Computed values

When Nb6 cluster adsorbed on clean TiC(100) (most stable 3D or vertical isomer) is calculated with r²SCAN+rVV10, the shortest Nb-Nb distance within the cluster is 2.37 Å, the shortest distance to a surface C atom is 2.00 Å, the net Bader charge on the cluster is 1.97 e, the net Hirshfeld spin moment on the cluster is 0.6 μB and the adhesion energy against the free cluster frozen in this shape (positive if bound) is 15.63 eV. We ran r²SCAN+rVV10 on a 4-atom Nb cluster on clean beta-phase Si3N4(0001) (lowest-energy flat-lying configuration) (remark: the surface is metastable, as it has a lower form) and found that its shortest Nb-Nb distance within the cluster is 2.37 Å, its shortest distance to a surface N atom is 2.00 Å, its net Bader charge on the cluster is 4.30 e, its net Hirshfeld spin moment on the cluster is 3.7 μB and its adhesion energy against the free cluster frozen in this shape (positive if bound) is 21.14 eV. We ran r²SCAN+rVV10 on Nb_5 on TiN(111):NH, with NH in all sites of the next N layer (most stable 3D or vertical isomer) (remark: an idealized termination) and found that its shortest Nb-Nb distance within the cluster is 2.17 Å, its shortest distance to a surface N atom is 2.08 Å, its net Bader charge on the cluster is 2.79 e, its net Hirshfeld spin moment on the cluster is 0.0 μB and its adhesion energy against the free cluster frozen in this shape (positive if bound) is 8.77 eV. When a 4-atom Nb cluster on bare α-Al2O3(0001) (lowest flat-lying form) is calculated with r²SCAN+rVV10 (remark: the flat form isn't level), the shortest Nb-Nb distance within the cluster is 2.46 Å, the shortest distance to a surface O atom is 2.13 Å, the net Bader charge on the cluster is 1.60 e, the net Hirshfeld spin moment on the cluster is 1.7 μB and the adhesion energy against the free cluster frozen in this shape (positive if bound) is 8.59 eV. When a 3-atom Nb cluster on hydroxylated monoclinic HfO2(-111), with 2.3 terminal OH and 2.3 bridging OH per nm² (lowest-energy flat-lying configuration) is calculated with r²SCAN+rVV10 (remark: may include a change of the surface itself), the shortest Nb-Nb distance within the cluster is 2.32 Å, the shortest distance to a surface O atom is 2.11 Å, the net Bader charge on the cluster is 0.97 e, the net Hirshfeld spin moment on the cluster is 0.9 μB and the adhesion energy against the free cluster frozen in this shape (positive if bound) is 5.36 eV.